Calculated properties

| Compound | Space group | System | Theory | Result |
|---|---|---|---|---|
| CdGeP₂ chalcopyrite | - | germanium-on-cadmium antisite (GeCd), defect formation energy minimized over growth conditions | r2SCAN with HSE06 band edges | formation energy ΔE_f with the Fermi level at the center of the bandgap 1.15 eV |
| LuBiO₄ | C2/c | (021) surface plane, terminated by half a plane of O over half a plane of O and O, from the bulk band edges | r2SCAN meta-GGA | electron affinity 5.60 eV |